First-principles data

## WTa3SSe7 [P3m1]
LDA (VWN) results
mean density of states in a window of roughly ±0.4 eV centred on E_F: 0.521 states/eV per atom

## V2Al5 [P4/mbm], +0.5% biaxial strain in the (001) plane
DFT-PBE results
mean density of states in a window of roughly ±0.4 eV centred on E_F: 0.603 states/eV per atom